{"compound": "bare β-Ga2O3(010)", "system": "Si atom (in C3H9Si; bonded to 3 C, and to O of the surface) of reacted SiMe3Cl (split into C3H9Si (on O) and Cl (on Ga)), coverage 0.73 per nm²", "method": "HSE06 ΔSCF on r2SCAN+rVV10 geometries", "remark": "its lab check passed, but had no case like this; the surface is metastable, as it has a lower form; other products may be lower", "Si 2p3/2 core ionization energy (relative to the vacuum level of the surface with no adsorbate, calibrated using one experimental peak) [eV]": 106.88}
{"compound": "clean (010)-oriented NiSi surface (Pnma convention, b shorter than a and c)", "system": "Si atom (bonded to 2 H, and to 2 Ni and Si of the surface) of intact adsorbed SiH2, at a coverage of 0.89/nm²", "method": "PBEsol ΔSCF on r2SCAN+rVV10 geometries", "remark": "its lab check passed, but had no case like this; the thin slab distorts; the surface is metastable, as it has a lower form; at best metastable, as a reacted form is lower; a bond of the surface opens", "Si 2p3/2 core-level binding energy relative to E_F (calibrated against one experimental peak) [eV]": 99.43, "XPS chemical shift of Si 2p3/2 from the substrate component [eV]": -0.34}
{"compound": "uncovered (100) face of Si0.5Ge0.5, reconstructed into asymmetric dimers with primitive (2×2) periodicity", "system": "Si atom (in ClH2Si; bonded to 2 H and Cl, and to Ge of the surface) of reacted SiH2Cl2 (split into ClH2Si (on Ge) and Cl (on Si)), at a coverage of 0.82/nm²", "method": "HSE06 ΔSCF on r2SCAN+rVV10 geometries", "remark": "its lab check passed, but had no case like this; one random arrangement of the alloy; other products may be lower", "Si 2p3/2 core ionization energy (relative to the vacuum level of the surface with no adsorbate, calibrated using one experimental peak) [eV]": 105.96, "XPS chemical shift of Si 2p3/2 from the substrate component [eV]": 1.74}
{"compound": "(101) facet of SiO2 in the α-cristobalite phase capped with 4.9 Cl per nm²", "system": "surface Si atom (bonded to 3 O, and to C of the adsorbate; 2.3 Å below the adsorbate-free surface's top heavy atom) beside reacted AlMe3 (split into C2H6AlCl (with Cl from the slab, with no bond to the surface) and CH3 (on Si)), at a coverage of 0.61/nm²", "method": "PBEsol ΔSCF on r2SCAN+rVV10 geometries", "remark": "its lab check passed, but had no case like this; other products may be lower", "Si 2p3/2 core ionization energy (relative to the vacuum level of the surface with no adsorbate, calibrated using one experimental peak) [eV]": 107.97, "XPS chemical shift of Si 2p3/2 from the substrate component [eV]": -0.81}
{"compound": "pristine bixbyite-type In2O3(111)", "system": "Si atom (in H2ISi; bonded to 2 H and I, and to O of the surface) of reacted SiH2I2 (split into H2ISi (on O) and I (on In)), at a coverage of 0.56/nm²", "method": "r2SCAN ΔSCF on r2SCAN+rVV10 geometries", "remark": "its lab check passed, but had no case like this; other products may be lower", "Si 2p3/2 core ionization energy (relative to the vacuum level of the surface with no adsorbate, calibrated using one experimental peak) [eV]": 107.44}
{"compound": "bare C54-TiSi2(001)", "system": "Si atom (bonded to H and 3 N) of intact adsorbed SiH(NMe2)3, coverage 0.64 per nm²", "method": "RPBE ΔSCF on r2SCAN+rVV10 geometries", "remark": "its lab check passed, but had no case like this; the thin slab distorts; the surface is metastable, as it has a lower form; the hole is probably overscreened in this small cell", "Si 2p3/2 core-level binding energy relative to E_F (calibrated against one experimental peak) [eV]": 101.94, "XPS chemical shift of Si 2p3/2 from the substrate component [eV]": 2.86}
{"compound": "clean CoSi2(111) surface with Si–Co–Si trilayer termination", "system": "surface Si atom (bonded to 3 Co and 3 Si, and to O of the adsorbate; 0.1 Å below the adsorbate-free surface's top heavy atom; one of 3 alike) beside intact adsorbed Ti(OMe)4, at a coverage of 0.91/nm²", "method": "PBEsol ΔSCF on r2SCAN+rVV10 geometries", "remark": "its lab check passed, but had no case like this", "Si 2p3/2 core-level binding energy relative to E_F (calibrated against one experimental peak) [eV]": 99.86, "XPS chemical shift of Si 2p3/2 from the substrate component [eV]": 0.28}
{"compound": "hydroxylated (0001) surface of wurtzite ZnO with 5.6 bridging OH groups per nm²", "system": "Si atom (in H8NSi3; bonded to 2 H and N, and to O of the surface; Si-N 1.80 Å, Si-surface O 1.60 Å) of reacted trisilylamine (split into H8NSi3 (on O and Zn) and H (on Zn)), at a coverage of 0.92/nm²", "method": "HSE06 ΔSCF on r2SCAN+rVV10 geometries", "remark": "its lab check passed, but had no case like this; the slab has an unscreened polarization field; the slab's own field lowers the top's lines by roughly 0.2 eV against the substrate's; other products may be lower", "Si 2p3/2 core ionization energy (relative to the vacuum level of the surface with no adsorbate, calibrated using one experimental peak) [eV]": 104.46}
{"compound": "Si(100)-(2×1), with one OH and one H on each dimer, and every OH on the same side of the row", "system": "surface Si atom (bonded to O and 2 Si, and to O of the adsorbate; 1.5 Å below the adsorbate-free surface's top heavy atom) beside reacted COS (inserted into a surface Si-Si bond), coverage 0.85 per nm²", "method": "PBEsol ΔSCF on r2SCAN+rVV10 geometries", "remark": "its lab check passed, but had no case like this; the surface is metastable, as it has a lower form; other products may be lower", "Si 2p3/2 core ionization energy (relative to the vacuum level of the surface with no adsorbate, calibrated using one experimental peak) [eV]": 105.36, "XPS chemical shift of Si 2p3/2 from the substrate component [eV]": 1.65}
{"compound": "bare hexagonal La2O3(0001) surface", "system": "Si atom (in C3H9Si; bonded to 3 C, and to O of the surface) of reacted SiHMe3 (split into C3H9Si (on O) and H (on La)), at a coverage of 0.83/nm²", "method": "PBEsol ΔSCF on r2SCAN+rVV10 geometries", "remark": "its lab check passed, but had no case like this; other products may be lower; a little less sure, as it converged slowly", "Si 2p3/2 core ionization energy (relative to the vacuum level of the surface with no adsorbate, calibrated using one experimental peak) [eV]": 105.36}
{"compound": "clean m-ZrO2(-111)", "system": "Si atom (bonded to 3 Cl and Si, and to O of the surface) of intact adsorbed Si2Cl6, at a coverage of 0.75/nm²", "method": "r2SCAN ΔSCF on r2SCAN+rVV10 geometries", "remark": "its lab check passed, but had no case like this; at best metastable, as a reacted form is lower", "Si 2p3/2 core ionization energy (relative to the vacuum level of the surface with no adsorbate, calibrated using one experimental peak) [eV]": 107.56}
{"compound": "bare (100) face of TiN", "system": "Si atom (in SiH3; bonded to 3 H, and to N of the surface) of the adsorbed product of the step SiH3(NSi2H6) → SiH3* + NSi2H6*, at a coverage of 0.86/nm²", "method": "r2SCAN ΔSCF on r2SCAN+rVV10 geometries", "remark": "its lab check passed, but had no case like this; the program warned about the relaxation's electronic state; the product may have lower forms", "Si 2p3/2 core-level binding energy relative to E_F (calibrated against one experimental peak) [eV]": 101.79}
{"compound": "pristine Ru(0001)", "system": "Si atom (in C3H9Si; bonded to 3 C, and to 3 Ru of the surface) of the adsorbed product of the step SiMe3(NMe2) → SiMe3* + NMe2*, at a coverage of 0.99/nm²", "method": "RPBE ΔSCF on r2SCAN+rVV10 geometries", "remark": "its lab check passed, but had no case like this; the product may have lower forms", "Si 2p3/2 core-level binding energy relative to E_F (calibrated against one experimental peak) [eV]": 99.76}